Calculated properties

Formula  System  Theory  Remark  Result
amorphous In-Ga mixed oxide with a molar In-to-Ga ratio of 1:2  Ga atom (bonded to 4 O; 3.52 Å from the defect) at an O vacancy (charge +2; the missing O was bonded to 2 Ga; nearest metals Ga at 2.2 Å, Ga at 2.7 Å, Ga at 2.9 Å, In at 3.4 Å and In at 3.5 Å)  HSE06 on r2SCAN geometries  such values missed their lab check; a learned potential made the glass  quadrupole coupling C_Q of ⁷¹Ga -16.1 MHz
amorphous 1:4:1 indium-gallium-zinc oxide  Ga atom (bonded to 4 O at 1.81 to 1.87 Å), defect-free, quenched sample 3  r2SCAN with semicore states  such values missed their lab check; a learned potential made the glass; the sign means little, as η is near 1  quadrupole coupling C_Q of ⁷¹Ga 12.2 MHz
amorphous Ga-Zn mixed oxide with a molar Ga-to-Zn ratio of 5:1  Ga atom (neighbours O at 1.92, 1.93, 2.01 and 2.09 Å; H at 1.55 Å; nearest metal Ga at 2.87 Å; 1.55 Å from the defect) at interstitial H (charge -1; as H on metal; nearest metals Ga at 1.6 Å, Ga at 2.3 Å, Ga at 2.6 Å, Ga at 3.0 Å and Ga at 3.2 Å)  HSE06 on r2SCAN geometries  such values missed their lab check; a learned potential made the glass; usually not the lowest form at this charge  quadrupole coupling C_Q of ⁷¹Ga -30.4 MHz; field-gradient asymmetry η 0.54
amorphous Ga-Zn mixed oxide with a molar Ga-to-Zn ratio of 2:1  Ga atom (bonded to 5 O; 4.00 Å from the defect) at an O vacancy holding one H (charge +1; as H on metal; the missing O was bonded to 3 Ga; nearest metals Ga at 1.6 Å, Ga at 2.7 Å, Ga at 3.2 Å, Ga at 3.4 Å and Zn at 3.4 Å)  LAK on r2SCAN geometries  such values missed their lab check; a learned potential made the glass; the sign means little, as η is near 1  quadrupole coupling C_Q of ⁷¹Ga -4.8 MHz
amorphous 1:1:2 indium-gallium-zinc oxide  Ga atom (bonded to 4 O; 3.65 Å from the defect) at an O vacancy holding one H (charge -1; as H on metal; the missing O was bonded to 1 In, 1 Ga and 2 Zn; nearest metals In at 1.6 Å, Ga at 1.6 Å, Zn at 2.5 Å, Ga at 2.9 Å and Zn at 2.9 Å)  HSE06 on r2SCAN geometries  such values missed their lab check; a learned potential made the glass; metals trap two of the electrons, and in HSE06 such forms are almost never as stable as charge +1  quadrupole coupling C_Q of ⁷¹Ga -16.9 MHz
amorphous In-Ga mixed oxide with a molar In-to-Ga ratio of 2:1  Ga atom (neighbours O at 1.87, 1.89, 1.95 and 1.98 Å; H at 1.93 Å; nearest metal In at 3.03 Å; 1.93 Å from the defect) at an O vacancy with one H 2.6 Å away (charge -1; as H on metal; the missing O was bonded to 3 In and 1 Ga; the metals nearest to the vacant site are In at 1.7 Å, Ga at 2.2 Å, In at 2.2 Å, Ga at 2.5 Å and Ga at 3.5 Å)  HSE06 on r2SCAN geometries  such values missed their lab check; a learned potential made the glass; metals trap two of the electrons, and in HSE06 such forms are almost never as stable as charge +1  quadrupole coupling C_Q of ⁷¹Ga 11.0 MHz; field-gradient asymmetry η 0.34
amorphous Ga-Zn mixed oxide with a molar Ga-to-Zn ratio of 1:1  Ga atom (bonded to 4 O; 3.29 Å from the defect) at interstitial H (charge -1; as H on metal; nearest metals Zn at 1.6 Å, Zn at 2.2 Å, Zn at 2.4 Å, Zn at 2.8 Å and Ga at 2.8 Å)  HSE06 on r2SCAN geometries  such values missed their lab check; a learned potential made the glass; usually not the lowest form at this charge; includes a lasting rearrangement of the glass  quadrupole coupling C_Q of ⁷¹Ga -17.8 MHz
amorphous 1:3:2 indium-gallium-zinc oxide  Ga atom (with a share of the trapped electrons; neighbours O at 1.84, 1.90 and 2.18 Å; H at 1.84 Å; nearest metal Ga at 2.38 Å; 1.49 Å from the defect) at an O vacancy holding one H (charge -1; as H on metal; the missing O was bonded to 2 Ga and 1 Zn; nearest metals Ga at 1.5 Å, Ga at 1.7 Å, Zn at 2.3 Å, Ga at 3.2 Å and Ga at 3.3 Å)  r2SCAN  such values missed their lab check; a learned potential made the glass; metals trap two of the electrons, and in HSE06 such forms are almost never as stable as charge +1; the sign means little, as η is near 1  quadrupole coupling C_Q of ⁷¹Ga -21.1 MHz; field-gradient asymmetry η 0.94
amorphous In-Ga mixed oxide with a molar In-to-Ga ratio of 3:1  Ga atom (bonded to 4 O at 1.81 to 1.88 Å), defect-free, quenched sample 5  r2SCAN with semicore states  such values missed their lab check; a learned potential made the glass  quadrupole coupling C_Q of ⁷¹Ga 15.3 MHz
non-crystalline Ga2O3  Ga atom (bonded to 5 O; to 4 O without the defect; 3.64 Å from the defect) at an O vacancy (charge 0; the missing O was bonded to 3 Ga; nearest metals Ga at 1.4 Å, Ga at 1.7 Å, Ga at 2.3 Å, Ga at 3.3 Å and Ga at 3.4 Å)  r2SCAN  such values missed their lab check; a learned potential made the glass; includes a lasting rearrangement of the glass  quadrupole coupling C_Q of ⁷¹Ga -23.6 MHz; field-gradient asymmetry η 0.20
non-crystalline InGaZnO4  Ga atom (bonded to 4 O; 3.67 Å from the defect) at an O vacancy with one H 2.2 Å away (charge -1; as H on metal; the missing O was bonded to 1 In, 1 Ga and 1 Zn; the metals nearest to the vacant site are In at 1.6 Å, Ga at 1.7 Å, Zn at 2.5 Å, Zn at 2.7 Å and Ga at 3.7 Å)  LAK on r2SCAN geometries  such values missed their lab check; a learned potential made the glass; metals trap two of the electrons, and in HSE06 such forms are almost never as stable as charge +1  quadrupole coupling C_Q of ⁷¹Ga -13.2 MHz
amorphous In-Ga mixed oxide with a molar In-to-Ga ratio of 1:1  Ga atom (bonded to 5 O at 1.82 to 2.17 Å), defect-free, quenched sample 5  r2SCAN with semicore states  such values missed their lab check; a learned potential made the glass  quadrupole coupling C_Q of ⁷¹Ga -33.7 MHz
amorphous In-Ga-Zn oxide (In:Ga:Zn = 1:1:4)  Ga atom (with a share of the trapped electrons; neighbours O at 1.86, 1.88 and 1.96 Å; nearest metal Zn at 2.46 Å; 1.83 Å from the defect) at an O vacancy holding one H (charge -1; as H on metal; the missing O was bonded to 1 Ga and 2 Zn; nearest metals Zn at 1.4 Å, Ga at 1.8 Å, Zn at 2.0 Å, Zn at 3.4 Å and In at 3.6 Å)  LAK on r2SCAN geometries  such values missed their lab check; a learned potential made the glass; it may ionize in a larger cell; metals trap two of the electrons, and in HSE06 such forms are almost never as stable as charge +1  quadrupole coupling C_Q of ⁷¹Ga -26.6 MHz; field-gradient asymmetry η 0.63
amorphous 3:2:1 indium-gallium-zinc oxide  Ga atom (bonded to 4 O; 3.74 Å from the defect) at an O vacancy (charge +2; the missing O was bonded to 2 In and 1 Ga; nearest metals Ga at 2.1 Å, In at 2.4 Å, In at 2.4 Å, In at 3.5 Å and Ga at 3.7 Å)  LAK on r2SCAN geometries  such values missed their lab check; a learned potential made the glass  quadrupole coupling C_Q of ⁷¹Ga 4.7 MHz
amorphous 1:3:6 indium-gallium-zinc oxide  Ga atom (bonded to 4 O; 3.56 Å from the defect) at interstitial H (charge -1; as H on metal; nearest metals Zn at 1.7 Å, Zn at 1.7 Å, Zn at 3.1 Å, Zn at 3.1 Å and Zn at 3.3 Å)  HSE06 on r2SCAN geometries  such values missed their lab check; a learned potential made the glass; usually not the lowest form at this charge  quadrupole coupling C_Q of ⁷¹Ga 18.8 MHz
amorphous In-Ga mixed oxide with a molar In-to-Ga ratio of 1:5  Ga atom (bonded to 4 O at 1.77 to 1.86 Å), defect-free, quenched sample 6  LAK on r2SCAN geometries  such values missed their lab check; a learned potential made the glass  quadrupole coupling C_Q of ⁷¹Ga -15.0 MHz